Calculated properties

ordered Al<sub>0.5</sub>Ga<sub>0.5</sub>Te [#123] by PET-MAD-S 1.6 (machine-learned potential) -> volume per atom 24.8 Å3/atom
Ge<sub>2</sub>PbSi<sub>5</sub> [#156] by r²SCAN -> density of states within about 0.2 eV of the Fermi energy 0.180 states/eV per atom
Hg<sub>4</sub>MgSeTe<sub>5</sub>Zn [#8] by r²SCAN -> avg. distance from Zn to its 4 NNs 2.682 Å, avg. distance from Mg to its 4 NNs 2.733 Å
RbScGeCl6 [P312], -2.25% biaxial strain in the (10-10) plane, other dimensions held by r2SCAN+rVV10 -> strain energy E<sub>s</sub> 3.890 meV/atom, mean in-plane stress σ<sub>∥</sub> (positive = tensile) -0.961 GPa
Se<sub>2</sub>Te<sub>2</sub>WZr [#10] by rVV10 -> density of states within about 0.2 eV of the Fermi energy 0.614 states/eV per atom, arithmetic mean of the Voigt and Reuss shear moduli 23.32 GPa, Hill-averaged Young's modulus 57.81 GPa, isotropic Poisson ratio (VRH) 0.240
Ti4GeC2Sb [P-6m2] by optB88-vdW -> computed electronic band gap 0.00 eV
trimagnesium dinitride [#194], -2.25% biaxial strain in the (0001) plane by HSE12 -> lowest zone-center optical phonon frequency (negative if imaginary) 141.8 cm⁻¹
NbS<sub>8</sub>Sn<sub>3</sub> [#164] by BEEF-vdW -> density of states within about 0.4 eV of the Fermi energy 0.304 states/eV per atom
Ti3N4 [R-3m] by GGA-PBEsol -> volume per atom 9.7 Å3/atom
Ba<sub>3</sub>MgO<sub>4</sub> [#65] by DFT-LDA -> hole conductivity effective mass (directional harmonic mean) 0.832 m_e
CGePb<sub>4</sub>Sn<sub>2</sub> [#160] by rev-vdW-DF2 -> S-wave velocity of the polycrystalline material 1.151 km/s, Debye temperature Θ<sub>D</sub> from the average sound velocity 119.5 K
AsRb<sub>2</sub>SbSr<sub>2</sub> [#99] by r²SCAN -> average electron effective mass 0.25 m_e